DFT results

tetragonal As₂Na₂O₄Th₃ in I4/mmm, temperature: 300 by Boltzmann equation in PET-MAD, on a structure that the potential relaxed and DFT didn't -> share of the lattice thermal conductivity that is tunnelling between modes at 300 K by the Boltzmann equation in a learned potential 4 %, share of the heat-carrying phonons' scattering that is by four-phonon collisions at 300 K by the Boltzmann equation in a learned potential 7 %, free path beyond which half of the heat is carried at 300 K by the Boltzmann equation in a learned potential 13.9 nm
orthorhombic ordered Cs₀.₅K₀.₅Bi in P2₁2₁2₁, temperature: 300 by Boltzmann equation in PET-MAD, on a structure that the potential relaxed and DFT didn't -> share of the lattice thermal conductivity that is tunnelling between modes at 300 K by the Boltzmann equation in a learned potential 26 %, share of the heat-carrying phonons' scattering that is by four-phonon collisions at 300 K by the Boltzmann equation in a learned potential 16 %, free path beyond which half of the heat is carried at 300 K by the Boltzmann equation in a learned potential 8.5 nm